{"formula": "Mo", "sg": "Im-3m, #229", "case": "Br–vacancy complex, vacancies in equilibrium, under 1 bar of Br2, if no compound forms", "xc": "r2SCAN+rVV10 on rescaled r2SCAN geometries", "remark": "not checked against measurements", "log10 of the bromine solubility (atoms per host atom) at 100 °C": -48.5, "log10 of the bromine solubility (atoms per host atom) at 400 °C": -28.6, "log10 of the bromine solubility (atoms per host atom) at 800 °C": -19.3}
{"formula": "orthorhombic (Pca2_1) Hf0.5Zr0.5O2(001) ferroelectric capacitor with Ir(110) electrodes at zero bias", "case": "8 cation planes thick, ordered alloy, fcc Ir strained to fit the film, abrupt single-domain model, polarization counted from cubic fluorite, polarized from bottom to top, with one O moved from the film's outermost layer into the electrode at the top interface, one per 79 Å², neutral cell", "xc": "PBEsol on r2SCAN+rVV10 geometries", "remark": "not checked against measurements; an electrode reconstructed; the defect is spread over several sites; an unfinished lab check has two electrodes in the wrong order", "reaction energy for oxygen transfer from the film into the electrode [eV]": 5.03}
{"formula": "gaseous Cr(hfac)3", "case": "hfac: hexafluoroacetylacetonato", "xc": "PBE0-D3(BJ)", "μ [D]": 0.01, "orbital energy of the HOMO [eV]": -8.20, "calculated E_gap (HOMO-LUMO) [eV]": 4.41, "E_ZPE [kJ/mol]": 538.9, "absolute entropy at 298 K (standard state) [J/(mol K)]": 940, "harmonic wavenumber of the strongest infrared band [cm⁻¹]": 1245}
{"formula": "FeSi-type RuSi", "case": "molybdenum in an interstitial position (Mo_i)", "xc": "r2SCAN with HSE06 band edges", "remark": "a lower state may be missing; a further charge may be stable; this method missed its lab check", "lowest stable net charge [e]": 0.00}
{"formula": "diamond cubic Si", "sg": "Fd-3m, #227", "case": "aluminum-bismuth pair (AlSi–BiSi), charge 0, atom: Si with 3 Si at 2.34 Å and 1 Al at 2.39 Å, 2.4 Å from the defect", "xc": "r2SCAN ΔSCF", "remark": "such values missed their lab check; one k-point can split like atoms by about 0.3 eV; the frozen core may make Si's shifts 10 to 20% too large", "binding-energy shift of the Si 2p photoemission peak from its position in the defect-free material [eV]": -0.52, "initial-state Si 2p binding-energy shift with respect to the pristine crystal [eV]": -0.52, "final-state term of the Si 2p CLS (referenced to the defect-free bulk) [eV]": 0.00}
{"formula": "amorphous HfO2 with 6.7 OH per nm²", "case": "methoxo(methyl)bis(methylcyclopentadienyl)hafnium adsorbed on a full inhibitor layer of butylphosphonic acid (bound by BuPO3H2 + OH* → PC4H10O3* + H2O; 3.3 per nm²), 1.19 nm² cell, gas at 10 Pa", "xc": "transition-state theory on rev-vdW-DF2//r2SCAN+rVV10", "remark": "not checked against measurements; one patch of a glass that a learned potential made; with estimated vibrations", "log10 of the equilibrium fractional coverage by the intact molecule at 250 °C, ignoring reactions": -8.0}
{"formula": "SiHF3 adsorbed on Co/Si-terminated CoSi(100)", "xc": "detailed balance with unit sticking on optB88-vdW//rev-vdW-DF2", "remark": "the same calculation in rev-vdW-DF2 missed its lab check on binding energies", "log10(k_des/s⁻¹) at 200 °C": 4.4, "log10(k_des/s⁻¹) at 300 °C": 6.4, "log10(k_des/s⁻¹) at 400 °C": 7.8}
{"formula": "180° DW parallel to (10-10) in R3c LiTaO3", "case": "the X wall, at +1% biaxial strain across the polar axis", "xc": "r2SCAN+rVV10", "tanh-profile domain wall width, 2ξ [Å]": 2.3}
{"formula": "rearranged clean β-Si3N4(0001) following N → 3 Cl substitution at 1.3 sites/nm²", "case": "reaction N(surface) + 3 HCl(g) → 3 Cl(surface) + NH3(g), 1.50 nm² cell", "xc": "r2SCAN+rVV10", "remark": "not checked against measurements; a rebuilt layer, which a real surface needn't reach; its edge-sharing tetrahedra may be unusually reactive", "average reaction energy from zero to this coverage [eV]": -7.40, "mean reaction energy between 0.7 nm⁻² and this coverage [eV]": -8.16}
{"formula": "α-cristobalite SiO2(101) with 4.9 single silanols per nm²", "case": "Al atom (bonded to 4 Cl) of intact adsorbed Al2Cl6, coverage 0.61 per nm²", "xc": "HSE06 ΔSCF on r2SCAN+rVV10 geometries", "remark": "its lab check passed, but had no case like this; partly dissociated, with a bond stretched by over 18%; its calibration, in a metal, may not carry over; at best metastable, as a reacted form is lower", "Al 2p3/2 core ionization energy (relative to the vacuum level of the surface with no adsorbate, calibrated using one experimental peak) [eV]": 81.18}
{"formula": "amorphous Si2N2O network", "case": "one H2 molecule, at one cell's bottleneck, in a ring of 5 Si, 4 N and 1 O atoms, centred 1.87 Å from the nearest atom of the undisturbed glass, closest contact H to N 1.93 Å, at the transition state", "xc": "r2SCAN+rVV10", "remark": "a learned potential made the glass", "highest harmonic frequency of the guest (host atoms fixed) [cm⁻¹]": 4350, "2nd highest harmonic frequency of the guest (host atoms fixed) [cm⁻¹]": 1150, "guest harm. vib. freq. (3rd highest, glass fixed) [cm⁻¹]": 770, "rigid-host harmonic frequency ω of guest mode 4 (in descending order of frequency) [cm⁻¹]": 710, "rigid-host harmonic frequency ω of guest mode 5 (in descending order of frequency) [cm⁻¹]": 520}
{"formula": "reaction Ru(C2H5)Cp(CO)2* → Ru(C2H4)Cp(CO)2* + H* on Ru(0001) precovered with 5.0 O per nm²", "case": "1.59 nm² cell", "xc": "r2SCAN+rVV10//rev-vdW-DF2", "remark": "the same calculation in rev-vdW-DF2 missed its lab check on clean surfaces' barriers", "intrinsic activation energy of the surface step, from the adsorbed reactant [eV]": 0.80, "TS energy vs. gas-phase reactant [eV]": -1.80, "E_TS(covered) − E_TS(clean), both relative to the gas phase [eV]": 0.80}
{"formula": "ScAl3", "case": "(221) facet, L12 structure, unreconstructed, vicinal to (111), second lowest-energy edge termination in PBEsol at midway chemical potentials, whose least coordinated atom is Al with 7 neighbours, with 0.33 fewer Sc atoms per period than the crystal and its terraces would have", "xc": "RPBE on rescaled PBEsol geometries", "remark": "not checked against measurements", "surface energy per unit area (chemical potentials midway between the pure elements' limits) [J/m^2]": 1.28}
{"formula": "wurtzite Al0.75Sc0.25N alloyed with Ga at 16.7% of the cation sites", "case": "(0001) film at 0% biaxial strain, one quasi-random Al28Sc12Ga8N48 cell", "xc": "PBEsol", "remark": "the same calculation in r2SCAN+rVV10 missed its lab check", "basal-plane high-frequency permittivity ε_∞,11, 3 ∥ c": 5.40, "ion-clamped dielectric constant parallel to c": 5.66}
{"formula": "VAl3", "sg": "I4/mmm", "case": "(001) surface, D022 structure, 16.5 Å slab, relaxed in the 1×1 cell, cut between atomic planes 2.06 Å apart, with Al outermost on one side and V and Al on the other, on the side cut with V and Al outermost, for the Al atom 2.21 Å below the outermost atom", "xc": "r²SCAN", "remark": "r2SCAN probably overstates the clean faces' magnetism", "atomic displacement along the outward surface normal from the bulk-truncated position [Å]": 0.00, "lateral atomic relaxation from the bulk-truncated position [Å]": 0.00, "partial charge from Bader analysis [e]": 0.02, "nearest-neighbour Al-Al distance [Å]": 2.646, "site-resolved magnetic moment [μ_B]": 0.02}
{"formula": "amorphous 5:1:6 indium-gallium-zinc oxide", "case": "In atom (bonded to 6 O at 2.08 to 2.45 Å), defect-free, quenched sample 3", "xc": "r²SCAN", "remark": "such values missed their lab check, which had only other elements; a learned potential made the glass", "¹¹⁵In quadrupolar coupling constant C_Q [MHz]": 229, "asymmetry parameter η of the electric field gradient tensor": 0.70}